DFT results

When PdZn on O-terminated diamond(001) is calculated with DFT (r2SCAN), the interface energy is -1.16 J/m².